Simulation summary

r²SCAN+U gives the (121) face of Mg₃VO₄ in P2/c an E_ads(H) on an anion of 1.62 eV.